{"formula": "InGa2AsSb2", "sg": "P3m1", "case": "-3.6% biaxial strain in the (0001) plane", "xc": "DFT (r2SCAN)", "lattice constant a [Å]": 4.177, "lattice constant c [Å]": 10.87, "density [g/cm³]": 5.789, "mean distance to the nearest neighbour [Å]": 2.583, "shortest distance from As to its first shell of neighbours [Å]": 2.526, "longest distance from As to its first shell of neighbours [Å]": 2.629}
{"formula": "BiBa2SbO6", "sg": "R-3", "case": "at 2 GPa", "xc": "HISS", "theoretical smallest direct gap [eV]": 4.616}
{"formula": "Hf4Si3Ge", "sg": "Pm", "case": "on the lattice of Pt4Si3Ge", "xc": "DFT-PBEsol", "density of states within about 0.2 eV of the Fermi level [states/eV per atom]": 0.287}
{"formula": "Ta4C3O", "sg": "Pm-3m", "xc": "DFT-PBEsol", "formation energy [eV per atom]": -0.80}